1. ordered In0.8Ga0.2P0.8As0.2 (Cm), +1% (001) biaxial strain: PBEsol lattice constant a 21.66 angstrom, unit-cell edge length b 4.160 angstrom, c 5.766 angstrom, calculated density 4.833 g/cm3, mean nearest-neighbour (NN) spacing 2.490 angstrom, shortest bond length from As to its first coordination sphere 2.602 angstrom